Computed values

Ca-doped tetragonal (P42/nmc) Hf0.5Zr0.5O2 with Ca on 6.25% of cation sites and compensating vacancies on 3.12% of O sites, +2% biaxial strain relative to the polar phase's (001) plane, lowest-energy orientation for this phase, one Hf15Zr15Ca2O62 SQS cell by r2SCAN+rVV10 (remark: the tetragonal cell is distorted, and is tetragonal only on average) -> average Bader charge of Ca 1.61 e, average Bader charge of Hf 2.72 e, average Bader charge of Zr 2.69 e, average Bader charge of O -1.36 e
amorphous InGaZnO4, Zn atom (with a share of the trapped electrons; neighbours O at 1.97, 2.02 and 2.07 Å; nearest metal Zn at 2.38 Å; 2.65 Å from the defect) at interstitial H (charge -1; as a hydroxyl; nearest metals Zn at 2.5 Å, Ga at 2.7 Å, Zn at 2.7 Å, In at 2.8 Å and Zn at 2.8 Å) by HSE06 on r2SCAN geometries (remark: such values missed their lab check; a learned potential made the glass; metals trap two of the electrons, and in HSE06 such forms are almost never as stable as charge +1; includes a lasting rearrangement of the glass; the sign means little, as η is near 1) -> C_Q(⁶⁷Zn) 17.0 MHz, EFG tensor asymmetry 0.99
magnesium interstitial in amorphous Si2N2O, q = 0, mean over supercells by r2SCAN (remark: a learned potential made the glass) -> Mg Bader charge, transition-state configuration of migration 1.72 e, M_tot (migration transition state) 0 μB, Mg nearest-neighbor distance at the top of the migration barrier 1.90 Å, transition-state strain energy of the glass matrix for migration 6.70 eV
gas-phase dissociation AlMe(OEt) → Al(OEt) + CH3 by CCSD(T)//ωB97X-D3(BJ) (remark: not checked against measurements) -> bond strength (BDE, 0 K) 1.33 eV
gas-phase reaction CoCp(C2H4)2 + NH3 → Co(NH2)(C2H4)2 + CpH by ωB97M-V (remark: spin-contaminated) -> absolute wavenumber of the transition state's imaginary normal mode 1054 cm-1, transition-state N-H bond length (bond being broken) 1.513 Å, transition-state Co-C bond length (bond being broken) 3.231 Å, forming C-H bond length in the transition state 1.278 Å, forming Co-N bond length in the transition state 1.950 Å
(111) ISF in fcc Cu0.5Au0.5 solid solution with random site occupancy, before any segregation by RPBE on r2SCAN geometries (remark: the same calculation in r2SCAN missed its lab check) -> fault energy 40.4 mJ/m²
amorphous Ga-Zn oxide (Ga:Zn = 1:2), Zn atom (neighbours O at 1.91, 1.99, 1.99 and 2.03 Å; nearest metal Zn at 2.78 Å; 2.46 Å from the defect) at interstitial H (charge +1; as a hydroxyl; nearest metals Zn at 2.5 Å, Zn at 2.5 Å, Zn at 2.5 Å, Zn at 2.9 Å and Ga at 2.9 Å) by LAK on r2SCAN geometries (remark: such values missed their lab check; a learned potential made the glass) -> C_Q(⁶⁷Zn) -20.0 MHz, EFG tensor asymmetry 0.49
unsupported 8-cation-layer (110) slab cleaved from ferroelectric o-HfO2 (Pca21), polar axis: c, adsorbed HF: 3 per face, cell area: 36 Å² by r2SCAN+rVV10 (remark: not checked against measurements; sensitive to the arrangement of H; the k-mesh can miss a band edge) -> two-surface average ionization energy (IE) 7.91 eV, mean of the top- and bottom-surface EAs 2.85 eV, calculated E_g (counting any surface states) 5.06 eV
Ta2N (P-31m), r2SCAN structure by PBEsol + Boltzmann transport with a constant mean free path (remark: the same calculation in r2SCAN missed its lab check; so anisotropic that a polycrystal's value can lie far from the mean) -> ordinary R_H (B ∥ a, B → 0, 295 K) -0.697 ×10⁻¹⁰ m³/C, low-field ordinary R_H (295 K, H ∥ c) 0.308 ×10⁻¹⁰ m³/C, direction-averaged ordinary low-field Hall coefficient R_H at 295 K (negative for electrons) -0.362 ×10⁻¹⁰ m³/C
Ca-doped tetragonal (P42/nmc) HfO2 with Ca on 3.12% of cation sites and compensating vacancies on 1.56% of O sites, zero pressure, one Hf31CaO63 SQS by PBEsol (remark: the same calculation in r2SCAN+rVV10 missed its lab check; linear only in small fields; functionals disagree widely) -> orientationally averaged static dielectric constant, clamped cell 66.7, smallest principal value of ε_r^S (static) 20.7, intermediate principal low-frequency dielectric constant at constant strain, ionic plus electronic 74.0, largest principal static dielectric constant at fixed strain 105.3
single Au atom on unsupported graphene with one V_C point defect, adsorbed state, relaxed by r2SCAN+rVV10 (remark: this method missed its lab check) -> vertical distance from the sheet midplane 1.54 Å
the reaction SiI* → I* + Si* on Si-terminated CoSi2(111) by harmonic transition-state theory on r2SCAN+rVV10//rev-vdW-DF2 (remark: the same calculation in rev-vdW-DF2 missed its lab check on barriers) -> base-10 logarithm of the forward reaction rate constant in s⁻¹ at 200 °C 5.3, base-10 logarithm of the forward reaction rate constant in s⁻¹ at 300 °C 6.7, base-10 logarithm of the forward reaction rate constant in s⁻¹ at 400 °C 7.6, common logarithm of the rate constant of the back reaction in s⁻¹ per site, at 300 °C and unit coverages 6.0
δ-Ni3Sb, upper face (001), I parallel to the (001) plane and ⊥ [100], single grain, diffuse surfaces (p = 0), lattice parameters with a less than b by r2SCAN + a Boltzmann size-effect model (remark: not checked against measurements; its bulk resistivity comes from a calculation that missed its lab check) -> 295 K resistivity of a square nanowire, 5 nm × 5 nm cross-section 42.0 μΩ cm, 295 K resistivity of a square nanowire, 10 nm × 10 nm cross-section 28.3 μΩ cm, 295 K resistivity of a square nanowire, 20 nm × 20 nm cross-section 21.4 μΩ cm
reaction Ru(C6H6)(chd)* → Ru(cyclo[CCHCHCHCHCH])(chd)* + H* on Ru(0001) precovered with 1.3 chd per nm², 1.59 nm² cell, chd: 1,3-cyclohexadiene by rev-vdW-DF2 (remark: the search may have missed a lower arrangement of the layer) -> breaking C-H bond distance at the TS 1.49 Å, modulus of the imaginary harmonic frequency of the transition structure on a rigid slab 747 cm-1, net charge on the adsorbate at the saddle point (Bader partitioning) -0.29 e, zero-point vibrational energy correction to the forward reaction barrier -0.12 eV
missing Si atom near the interface of SiO2 on the polar faces of 4H-SiC, 0.7 Å into the 4H-SiC from interface 1, the Si face, (0001), of 4H-SiC against SiO2, at a site bonded to 3 C + 1 O by r2SCAN (remark: one site in one model; the defect moves or rebonds away from this site; includes a wider rearrangement of the stack; the same calculation in HSE06 missed its lab check) -> ε(+2/+1) − E_VBM, 4H-SiC 0.62 eV, ε(+1/0) − E_VBM, 4H-SiC 1.85 eV
Ta3N5 glass, reaction Ta-N + HF → Ta-F + H-N of one molecule with one Ta-N bond, representative scissile bond of 1.91 Å, attacked Ta center 5-fold coordinated by N, departing N 3-fold by Ta, angled 118° and 127° from that bond by PBE0-D3(BJ) on r2SCAN+rVV10 geometries (remark: a learned potential made the glass) -> calculated E_g(Γ) before the molecule arrives 3.08 eV